DFT results

HoLuO3 [R32]
functional: DFT-HSE06
remark: 4f levels left out
theoretical energy gap: 5.83 eV

PmLuO3 [Cm], gap: HSE06, wavelength: 589, thickness: 500
functional: PBE with independent particles and HSE06's gap
ε∞ (IPA): 4.19

Li4Cu6PS5 [P-6m2]
functional: DFT-r2SCAN
net spin moment: 0.00 Bohr magnetons per atom

Ni2ZrTe2 [I-42d]
functional: DFT-PBE
V/N: 21.8 A^3/atom

Fe2CrF7 [C2/m]
functional: r²SCAN+U
density ρ: 3.98 g cm⁻³

LiAl2RuO6 [R3]
functional: DFT-r2SCAN
density ρ: 4.67 g cm⁻³
cohesive energy (E_coh): 5.54 eV atom⁻¹

BiMnTaO6 [P312]
functional: r²SCAN+U
V/N: 12.6 A^3/atom

Tl2PbSnS4 [P21212]
functional: r²SCAN+rVV10
K0: 32 GPa

Tl2S [P31m]
functional: r²SCAN+rVV10
shear modulus G: 11 GPa
E: 28 GPa

Na3UN3 [Pm-3m]
functional: DFT-PBE
net spin moment: 0.00 Bohr magnetons per atom

Rb2NiP2 [I4/m]
functional: DFT-r2SCAN
theoretical energy gap: 0.42 eV

Gd2FeCoI [P63/mmc]
functional: DFT-r2SCAN
density ρ: 7.47 g cm⁻³
energy relative to competing phases: 20 meV/atom
cohesive energy (E_coh): 4.28 eV atom⁻¹
DOS at EF: 0.34 per eV per atom